Rb₂Co₂NiS₄ (Fmmm), (110) surface, film thickness 4.9 Å
functional: HSE12s
remark: doubtful: it includes the strain energy of another functional's geometry
surface energy: 0.48 J/m²